Calculated properties

Calculations on NbSBr (Imm2, orthorhombic) with DD-r²SCANH with spin-orbit coupling yield a smallest vertical gap relative to the band gap Eg, both from DD-r2SCANH of 0.00 eV.

With DD-r²SCANH with spin-orbit coupling, we obtain for BaPb₂TeO₆ (R3̄, rhombohedral) a smallest vertical gap relative to the band gap Eg, both from DD-r2SCANH of 0.21 eV.